Simulation summary

At the hybrid DFT (HSE06) level, half-Heusler TiPtSn (F-43m) shows a computed bandgap energy of 1.33 eV.
At the LAK level, Ti2Ta2Nb2C3 (C2/m) (+1.5% biaxial strain in the (001) plane, other dimensions held) shows a computed bandgap energy of 0.00 eV.
According to DFT (r2SCAN), Ag2MgC2O6 (R-3) (constrained to the Na2MgC2O6 lattice) has a computed bandgap energy of 1.95 eV.
At the hybrid DFT (HSE06) level, Sr2CaMgCu4Sb4 (C2/m) shows a computed bandgap energy of 0.00 eV.
According to WC, ordered Cu2HgSn0.5Ge0.5Te4 (Amm2) has a computed bandgap energy of 0.00 eV.
At the HSE06+D3 level, Hf3Br2Cl4 (P3m1) shows a computed bandgap energy of 1.13 eV.
At the DD-r2SCANH level, C4H8N10O8 (P-1) (-1.5% (001) biaxial strain) shows a computed bandgap energy of 5.29 eV.
At the DD-RSH-CAM level, MoS2 (P-6m2) ((0001)-plane biaxial strain: +3%, cell clamped out of plane) shows a computed bandgap energy of 1.19 eV.
According to DFT (r2SCAN), W3FeCo4 (I4/mmm) (constrained to the Cr3FeCo4 lattice) has a computed bandgap energy of 0.00 eV.
According to DFT (PBEsol), Sc8AsP3Se4 (R-3m) has a computed bandgap energy of 0.00 eV.
According to DFT (PBEsol), V3Mo2Cr4 (P-3m1) (sheared by +3% between the [1-100] and [11-20] axes) has a computed bandgap energy of 0.00 eV.
At the r2SCANh level, PbHg3Se3Te (Pmm2) shows a computed bandgap energy of 1.18 eV.